Calculations on a Zr atom (bonded to 1 H at 1.91 Å and 7 O at 2.11 to 2.44 Å; bonded to the added H; 2.8 Å into the orthorhombic Hf0.5Zr0.5O2 from the electrode's outer plane that the polarization points away from) at interstitial H (2.2 Å into the orthorhombic Hf0.5Zr0.5O2 from the electrode's outer plane that the polarization points away from) in a stack of TiN(111)/orthorhombic Hf₀.₅Zr₀.₅O₂/TiN(111) stack with 5.6 additional O atoms per nm² with PBEsol ΔSCF on r²SCAN geometries (remark: atoms' shifts narrowly missed their lab check; one small model of the interface; the oxide has a head-to-head domain wall; a final state screened by an electron from the metal, up to 1 eV under the poorly screened one; the oxide's binding energies are probably too high) yield a Zr 3d binding energy relative to gas-phase ZrF₄ (solid referenced to the Fermi level, gas to the vacuum level) of -9.04 eV. With HSE06 ΔSCF on r²SCAN geometries, we obtain for the O-Si pair (Oᵢ–Si_N) in beta-silicon nitride (charge -1, on the N site with 3 Si at 1.73 to 1.74 Å, atom: Si with 1 O at 1.64 Å and 3 Si at 2.13 to 2.14 Å, part of the defect) (remark: such values missed their lab check; the frozen core may make Si's shifts 10 to 20% too large) a Si 2p core-level binding energy shift from the defect-free crystal of -4.11 eV. With GGA-PBEsol, we obtain for an isolated tungsten adatom on the (100) surface of copper subjected to 3% tensile biaxial strain (remark: not checked against measurements; the adatom is metastable, as it's lower once it enters or rearranges the surface; functionals disagree on its spin) a ΔE_hop, easy direction of 0.899 eV and a barrier for replacement of a surface-layer atom by the adatom (exchange process) of 0.211 eV. Calculations on the (100) facet of CoSi, Co/Si-terminated, with adsorbed CH₂CHCH₂ (1.17 nm² cell) with rev-vdW-DF2 (remark: not checked against measurements) yield a mean formation energy per adsorbate at 6.8 per nm², against CH₄(g) and H₂(g) of 3.08 eV. Calculations on a vacuum-separated ZrO₂ (011) slab containing 8 cation planes and constructed from the non-centrosymmetric orthorhombic structure (space group Pca2_1) (polar axis c, at -3% biaxial strain, bare, faces named by its polarization as cut) with r²SCAN+rVV10 (remark: not checked against measurements; the film left that phase as it relaxed, and what it became depends on the search) yield a layer-resolved ECoN, cation layer 7 from the positive (P+) polar surface of 6.7 and a layer-resolved ECoN, cation layer 8 from the positive (P+) polar surface of 5.8. Calculations on the reaction Ti* + Hhfac(g) → Ti(hfac)* + H* (on O) at a top Ti atom (originally bonded to 5 O) on TiO₂ (rutile, P4₂/mnm, clean (110) surface) (1.15 nm² cell) with r²SCAN+rVV10 (remark: not checked against measurements; sensitive to the slab's thickness) yield a reaction energy of ligand uptake of -2.25 eV. Calculations on a Hf atom occupying a Si lattice site (Hf_Si) in zinc-blende GeSi (with the pure elements as reservoirs) with rev-vdW-DF2 with HSE06 band edges (remark: not checked against measurements) yield a formation energy ΔEf with the Fermi level at the center of the bandgap of 2.11 eV and a thermodynamically stable charge state at EF = E_VBM + Eg/2 of 0.00 e. With PBEsol ΔSCF on r²SCAN geometries, we obtain for the N-C pair (N_O–C_O) in alpha-alumina (charge +3, atom: C with 1 N at 1.29 Å, 1 O at 1.47 Å and 2 Al at 2.18 to 2.22 Å, part of the defect) (remark: such values missed their lab check; less sure, as charge may have moved towards the hole) a C 1s BE shift referenced to the carbon-on-aluminum defect with charge +1 of -2.62 eV.